Calculated properties

Q: What does r2SCAN give for Mo₆NbTaTi (Fmm2, orthorhombic)?
A: The density of states within about 0.4 eV of the Fermi level is 0.684 states/eV per atom.

Task: estimate the HISS result for neutral Ti_Ta in Mo₅Ta₂Ti (I4/mmm, tetragonal) (supercell of 32 atoms).
Answer: density of states within about 0.4 eV of the Fermi level 0.783 states/eV per atom

Q: What does BEEF-vdW give for TiTaCo2AlNi3 (Pmm2)?
A: The density of states within about 0.4 eV of the Fermi level is 0.636 states/eV per atom.

Task: estimate the r2SCAN result for Au₆In₃Sb₂ (P2₁/c, monoclinic).
Answer: density of states within about 0.4 eV of the Fermi level 0.314 states/eV per atom

Q: What does HSE06 give for neutral Va_Sn (site 4 of 4) in Ge₇Sn₅ (P2, monoclinic) (supercell of 24 atoms)?
A: The density of states within about 0.4 eV of the Fermi level is 0.201 states/eV per atom.

Q: What does HSE06 give for Cu_Rh in GaRhZn₂ (P4/mmm, tetragonal) (sublattice concentration 1/8)?
A: The density of states within about 0.4 eV of the Fermi level is 0.283 states/eV per atom.

Q: What does PBEsol give for In_Ta (7-fold site) in B₄Ta₃ (Immm, orthorhombic) (dopant: In, 16.7%)?
A: The density of states within about 0.4 eV of the Fermi level is 0.230 states/eV per atom.

Q: What does r2SCAN+rVV10 give for Pt_Au in AuLa₂Mg₄Pd (Amm2, orthorhombic) (sublattice concentration 1/4)?
A: The density of states within about 0.4 eV of the Fermi level is 0.554 states/eV per atom.